Calculated properties

Within rev-vdW-DF2, the bond-breaking step AlH(CH$_3$)* → AlH* + CH$_3$* on the Al/Cu-terminated (101) slab of θ-CuAl$_2$ is found to have a d$_{TS}$(Al-C), breaking bond of 2.43 Å, an imaginary frequency of the transition state (magnitude, rigid slab) of 93 cm^-1, a net charge on the adsorbate at the saddle point (Bader partitioning) of -0.04 e and a ZPVE correction to the forward barrier height of -0.03 eV.